{"compound": "grain boundary diffusion of Si along the Σ7 (321)[-111] symmetric tilt boundary in fcc Rh", "method": "r²SCAN", "remark": "this method missed its lab check; may depend on the cell's width", "migration activation energy Em of interstitial(cy) Si parallel to [-111] [eV]": 2.11}